Ru substituting for Al at the (101)[010] symmetric tilt grain boundary in θ-CuAl$_{2}$, 4.34 at/nm² of solute by r2SCAN meta-GGA (remark: a lower structure of the clean boundary exists) -> nearest-neighbor Ru-Al distance (shortest) 2.45 angstrom, nearest-neighbor Ru-Cu distance (shortest) 2.57 angstrom, Bader charge of the Ru solute -2.80 e, extra boundary-normal displacement of the grains compared with the clean boundary (positive = expansion) 0.17 angstrom
RuAl (space group Pm$\bar{3}$m), uniaxial tension along [111] superimposed on a constant hydrostatic pressure of 4 GPa, other stress components relaxed, stress and strain relative to the hydrostatic state by r2SCAN meta-GGA (remark: run without spin, though a magnetic state lies lower at the highest stress; past the first instability in r2SCAN) -> shortest interatomic distance d(Ru–Al) at the highest stress for pairs that were neighbours before straining 2.52 angstrom, maximum Ru–Al bond length at peak stress (bonds as defined in the unstrained crystal) 3.02 angstrom, minimum Ru–Ru distance at maximum stress among atoms that are neighbors in the unstrained crystal 3.07 angstrom, longest Ru–Ru bond length at peak stress (bonds as defined in the unstrained crystal) 3.07 angstrom, minimum Al–Al distance at maximum stress among atoms that are neighbors in the unstrained crystal 3.07 angstrom, longest Al–Al bond length at peak stress (bonds as defined in the unstrained crystal) 3.07 angstrom